At the DFT-PBEsol level, YB₂C₂ in #55 shows a mean linear thermal expansion coefficient at 300 K (full QHA, PBEsol) of 5.0 ppm/K and a proportion of the expansion from γ > 0 modes offset by γ < 0 modes at 300 K in PBEsol of 0.0 %.

According to DFT-r2SCAN, Tl2CuNbSe4 in C2 has an electron band mass of 0.99 m_0.